DFT results

Ge₆S₂Se₃Te [P1, #1] was studied in PBE0 (remark: doubtful: it includes the strain energy of another functional's geometry), where its excess enthalpy over a mechanical mixture of Cm Ge₆TeSe₅ and Cm Ge₆TeS₅ equals -0.183 meV/atom.